First-principles data

Al₃Y in P6₃/mmc, no. 194, Al self-interstitial by r2SCAN + transition-state theory with r2SCAN vibrations (remark: this method missed its lab check on diffusion in compounds) => log10 D_d ∥ c (defect diffusivity in cm²/s, T = 300 °C) -5.6
diamond cubic Si in Fd-3m, Al on Si's site next to In on Si's site, charge -1, spin 1/2, about C3v symmetry, nucleus: Al with 3 Si at 2.39 to 2.40 Å and 1 In at 2.71 Å, part of the defect and with the most spin by DD-PBE0 on HSE06 geometries (remark: the isotropic part lacks core polarization) => isotropic component of the aluminum-27 hyperfine interaction 37.4 MHz, ²⁷Al dipolar hyperfine coupling b (A_∥ = a_iso + 2b) 29.8 MHz